{"compound": "ordered Cd0.2Zn0.8S0.4Se0.6", "space_group": "Imm2", "method": "r²SCAN+rVV10", "electron effective mass m* [mₑ]": 0.14}
{"compound": "CO2-III", "space_group": "Cmce", "system": "at 2 GPa", "method": "r²SCAN+rVV10", "electron effective mass m* [mₑ]": 1.28}
{"compound": "K3BP2", "space_group": "C2/c", "method": "r2SCAN", "electron effective mass m* [mₑ]": 0.68}
{"compound": "CrO3Si", "space_group": "Pmma", "method": "rev-vdW-DF2", "remark": "not the ground state", "electron effective mass m* [mₑ]": 0.62}